First-principles data

Calculations on Rb2Ba2Sr2W2O11 in C2 with DFT-r2SCAN yield a magnetic moment of 0.00 μB/atom.
Calculations on Mn5O8 in R-3m with r2SCAN+U yield a magnetic moment of 0.00 μB/atom.
Calculations on RbNaCoO(PO4) in P2_1/m with DFT-r2SCAN yield a magnetic moment of 0.00 μB/atom.
Calculations on PtGaAl in I4/mmm with DFT-r2SCAN yield a magnetic moment of 0.00 μB/atom.
With DFT-PBE, we obtain for MgAg2In in Fm-3m a magnetic moment of 0.00 μB/atom.
With DFT-PBE, we obtain for CoMo3N4 in P-3m1 a magnetic moment of 0.00 μB/atom.
With DFT-PBE, we obtain for LiScSiO4 in Cmcm a magnetic moment of 0.00 μB/atom.
Calculations on Mo4Ni5Si3 in P2/m with DFT-r2SCAN yield a magnetic moment of 0.04 μB/atom.
With DFT-PBE, we obtain for NiCr2Te4 in C2/m a magnetic moment of 0.00 μB/atom.
With r2SCAN+rVV10, we obtain for Rb4Mn7As6 in C2 (remark: the magnetic order is undecided) a magnetic moment of 0.00 μB/atom.
With DFT-PBE, we obtain for LuAsO3 in R-3 a magnetic moment of 0.00 μB/atom.
Calculations on Li2Cr3WO8 in Cc with r2SCAN+U (remark: the magnetic order is undecided) yield a magnetic moment of 0.29 μB/atom.